Simulation summary

Crystal; Space group; System; Theory; Remark; EA [eV]
(010)-oriented Pb6S5Se surface; C2/m, #12; 12.6 Å thin film; PBEsol; -; 3.62
MoSeS; Pm; sheet, 2 layers; PBE+D3(BJ); doubtful; 4.04
Na2CdSnTe4; I-42m; (100) surface, 8.2 Å film; LDA; -; 4.62
Ge4H; -; 2D sheet, F-terminated in place of the outermost H; HSE06; -; 6.62